Simulation summary

formula & symmetry & system & theory & remark & result \\
\hline
Zn4Pd4La3 & Immm & - & OFR2 & - & density of states within about 0.4 eV of the Fermi level 0.539 states/eV per atom \\
Zn2PtMn & P4/mmm & external pressure of 2.5 GPa & CHGNet 0.3.0 (machine-learned potential) & - & volume 14.2 Å³ per atom \\
NbTaAl & P63/mmc & - & RPA@r2SCAN & - & formation energy -0.18 eV per atom \\
Co2VTa & P21/m & external pressure of 12 GPa & r²SCAN & - & longest distance from Ta to its first shell of neighbours 3.371 Å; change in volume -5.976 % \\
CrTa3Zr2 & R-3m & +2.4% [1-100] uniaxial strain & WC & - & density of states within about 0.2 eV of the Fermi level 1.492 states/eV per atom \\
AlTi2Ru6Nb3 & Immm & - & HSE03 & doubtful: the average over energy may be far from the value at the Fermi level itself, and can even change the other way & density of states within about 0.4 eV of the Fermi level 0.541 states/eV per atom \\
half-Heusler RhThSb & - & - & MACE-MPA-0 (machine-learned potential) & - & formation energy -1.07 eV per atom \\
Pt8Cu3AgGa4 & Immm & - & r²SCAN & - & volume 14.3 Å³ per atom \\
Pt5Pd3Cr2 & Pm & spin-polarized, FM & OFR2 & - & volume 14.6 Å³ per atom \\
GeC & P63/mmc & -2.4% [0001] uniaxial strain & r2SCAN+rVV10 & doubtful: two programs disagree under rev-vdW-DF2 & lattice constant c 7.034 Å \\
Nb6Ta & I4/mmm & biaxially strained by +1.6% in the (001) plane & r²SCAN & - & lattice constant a 3.356 Å; lattice constant c 22.72 Å; density 9.586 g/cm³; mean distance to the nearest neighbour 2.872 Å; shortest distance from Ta to its first shell of neighbours 2.879 Å; longest distance from Ta to its first shell of neighbours 2.879 Å \\
Ni2CoTi & P4/mmm & biaxially strained by +1% in the (001) plane & GGA-PBEsol & - & orbital moment of the most magnetic element 0.029 μB; energy relative to the unstrained cell 2.142 meV/atom; mean in-plane stress, positive in tension 3.024 GPa \\
HgN4H8Cl2 & C2/m & lattice parameters set to ZnN4H8Cl2 values & r²SCAN & - & median energy of the optical transitions 10.05 eV \\
InSbSe3 & P3m1 & - & r2SCAN+SOC & doubtful & mean electron effective mass 0.19 electron masses \\
Sc2Ca6O & Fm-3m & - & GGA-PBEsol & - & density of states within about 0.2 eV of the Fermi level 1.860 states/eV per atom \\
SnAg4 & C2/m & biaxially strained by +3.6% in the (100) plane & HSE & - & density of states within about 0.2 eV of the Fermi level 0.219 states/eV per atom \\